PtZrSnSe6, two-dimensional (2D) nanosheet, on the lattice of HfZrSnSe6 by HSEsol → IP 6.36 eV
zirconium disulphide (ZrS2), two-dimensional (2D) nanosheet, +1.5% uniaxial strain along a shortest lattice vector by PBE → IP 6.45 eV
Pb2SSe, two-dimensional (2D) nanosheet, +2% uniaxial strain along a shortest lattice vector by PBEsol (remark: doubtful) → IP 4.38 eV
W2S3Se, sheet by PBEsol (remark: doubtful) → IP 5.74 eV
SnSiS2Se2, two-dimensional (2D) nanosheet, +2.4% biaxial strain in its plane by PBEsol (remark: doubtful) → IP 5.92 eV
Re2Se3S, two-dimensional (2D) nanosheet, -0.75% biaxial strain in its plane by PBE (remark: doubtful) → IP 5.19 eV
ZrTiSeS3O2, sheet, +4% biaxial strain in its plane by RPBE (remark: doubtful) → IP 5.66 eV
WSSe, two-dimensional (2D) nanosheet by r2SCAN (remark: doubtful) → IP 5.98 eV
In3GaSe4, two-dimensional (2D) nanosheet, +1% biaxial strain in its plane by HSE06@PBE (remark: doubtful) → IP 6.29 eV
SnS, sheet by PBE → IP 4.63 eV
PtSSe, two-dimensional (2D) nanosheet by PBE (remark: doubtful) → IP 6.33 eV
ScBiSb2Se2Te4, two-dimensional (2D) nanosheet by SCAN (remark: doubtful) → IP 5.59 eV
In4Se3S, two-dimensional (2D) nanosheet by HSE06@PBE (remark: doubtful) → IP 6.42 eV
AuHO2, two-dimensional (2D) nanosheet, +0.75% uniaxial strain along a shortest lattice vector by PBEsol (remark: doubtful) → IP 6.44 eV
LaYGeI2, two-dimensional (2D) nanosheet by r2SCAN (remark: doubtful) → IP 5.04 eV
Sn4SeS7, two-dimensional (2D) nanosheet by PBE (remark: doubtful) → IP 6.56 eV
CuCl2, sheet, +3% uniaxial strain in its plane, at right angles to a shortest lattice vector by r2SCAN (remark: doubtful) → IP 7.07 eV
Sc2Se2Te, two-dimensional (2D) nanosheet, +3.6% biaxial strain in its plane by PBE+SOC → IP 5.62 eV
Bi5SbS9, sheet, +2% biaxial strain in its plane by PBE → IP 6.24 eV
Mo3Se5S, sheet, -0.75% biaxial strain in its plane by PW91 (remark: doubtful) → IP 5.53 eV
CdSnCl6, two-dimensional (2D) nanosheet by HSE06+D3(BJ) → IP 8.98 eV
germanium(II) selenide (GeSe), two-dimensional (2D) nanosheet, +0.75% uniaxial strain along a shortest lattice vector by HSE06@PBE → IP 4.44 eV
VReS4, two-dimensional (2D) nanosheet, +4.5% uniaxial strain along a shortest lattice vector, other dimensions held by PBE → IP 5.58 eV
Mo3S5Te, two-dimensional (2D) nanosheet by PBE (remark: doubtful) → IP 5.24 eV
CaH4ZnO4, two-dimensional (2D) nanosheet, -1% biaxial strain in its plane by HSE06@PBE → IP 5.93 eV
Cd3Pb2SiCl18, two-dimensional (2D) nanosheet, on the lattice of Zn3Pb2SiCl18 by PBEsol → IP 7.56 eV
boron nitride (BN), two-dimensional (2D) nanosheet, +2.25% biaxial strain in its plane by PBEsol → IP 5.98 eV
In2SeS, two-dimensional (2D) nanosheet, +2% biaxial strain in its plane by LDA (remark: doubtful) → IP 6.33 eV
VReSe2S2, two-dimensional (2D) nanosheet, +1% uniaxial strain in its plane, at right angles to a shortest lattice vector by PBE (remark: doubtful) → IP 5.34 eV
tungsten(IV) sulfide (WS2), two-dimensional (2D) nanosheet by PBE → IP 5.72 eV
indium(II) telluride (InTe), two-dimensional (2D) nanosheet, +1% biaxial strain in its plane by PBE → IP 5.38 eV
aluminium trichloride (AlCl3), two-dimensional (2D) nanosheet by r2SCANh → IP 8.84 eV